First-principles data

Task: estimate the PET-MAD-S 1.6 (machine-learned potential) result for monoclinic In3Ga3AlBN8 in Cm (remark: doubtful: the cell and its end members may not have kept one structure).
Answer: energy of mixing from In3Ga3Al2N8 and In3Ga3B2N8 in the Cm structure 45.20 meV/atom